Calculated properties

Ca2InN in No. 63 by r2SCAN => mass density 3.95 g/cm^3, energy relative to the most stable decomposition products -14 meV/atom, cohesive energy per atom 3.68 eV per atom, total density of states (TDOS) at EF 0.28 per eV per atom; vs experiment: Ca2InN (orthorhombic): density = 3.915 g/cm³ (single crystal, 160 K, X-ray density from lattice parameters)
Ta3Mo in No. 71 by r2SCAN => mass density 15.30 g/cm^3, energy relative to the most stable decomposition products 7 meV/atom, cohesive energy per atom 7.44 eV per atom, total density of states (TDOS) at EF 0.88 per eV per atom
NbNi2Te3 in No. 11 by r2SCAN+rVV10 => mass density 7.20 g/cm^3, energy relative to the most stable decomposition products -23 meV/atom, cohesive energy per atom 4.44 eV per atom, total density of states (TDOS) at EF 0.42 per eV per atom
InAsS in No. 62 by LDA => mass density 5.39 g/cm^3, energy relative to the most stable decomposition products 56 meV/atom